According to DFT-HSE06, the point defect Cu(C) in 4H-SiC (2a site, CN = 4 (Si), d_avg = 1.89 Å) (remark: less sure for a partly filled d or f shell; a charge may not be stable; the host's gap may be too narrow; this method missed its lab check) has a transition level above valence band (+3/+2) of 1.29 eV, a transition level below conduction band (+3/+2) of 1.85 eV, a transition level above valence band (+2/+1) of 1.30 eV, a transition level below conduction band (+2/+1) of 1.84 eV, a transition level above valence band (-1/-2) of 3.04 eV and a transition level below conduction band (-1/-2) of 0.10 eV.